DFT results

[GGA-PBEsol] VTaC2 (P-6m2): elastic Debye temperature = 573.5 K
[GGA-PBEsol] rubidium aluminate (RbAlO2) (Fd-3m, #227), +1.6% biaxial strain in the (111) plane, other dimensions held: energy relative to the unstrained cell = 5.738 meV/atom, mean in-plane stress, positive in tension = 3.577 GPa
[PET-OMAD-S (machine-learned potential)] WPb2 (P6_222, #180): bulk modulus = 111 GPa
[r2SCAN+rVV10] MoBr6 (Im-3m, #229): density = 3.373 g/cm³, mean distance to the nearest neighbour = 2.459 Å, lattice constant a = 8.274 Å, mean distance from the Br site to its first shell of neighbours = 2.459 Å
[HSE06 hybrid DFT] Ga4Al2As5Sb (Pm, #6): theoretical smallest direct gap = 1.078 eV
[PET-OMat-S (machine-learned potential)] Si3C2Ge (P3m1, #156): lowest optical phonon at the zone centre (negative if imaginary) = 124.7 cm⁻¹
[GGA-PBEsol] Cu2ZnO4 (I4_1/a, #88), +1% biaxial strain in the (110) plane, other dimensions held: mean distance to the nearest neighbour = 1.878 Å, shortest distance from Cu to its first shell of neighbours = 1.858 Å, longest distance from Cu to its first shell of neighbours = 1.866 Å
[B3LYP] YAl3N4 (Cm, #8), on the lattice of InAl3N4: theoretical smallest direct gap = 5.268 eV
[DFT-LDA] Cr4AlPbC2 (P-6m2, #187), on the lattice of Cr4AlGeC2: net magnetic moment = 0.12 μB per atom
[AM05] In2Ga3P5 (R3m, #160): hole mass (harmonic mean over directions) = 0.222 m_e
[PBEsol+U] HgZn3Se2Te2 (P3m1, #156), +3% biaxial strain in the (0001) plane: energy relative to the unstrained cell = 12.62 meV/atom, mean in-plane stress, positive in tension = 2.514 GPa
[PBE+D3(BJ)] AuInS2 (P3m1, #156): theoretical band gap = 0.00 eV